Calculations on 1L-In2S3 (α-In2Se3 type) (in a form that is polar, but stacked as AbBaC, on the polar form's lattice) with DFT-LDA (remark: not checked against measurements) yield a total energy minus that of the polar structure of 7.60 meV per 5-atom cell.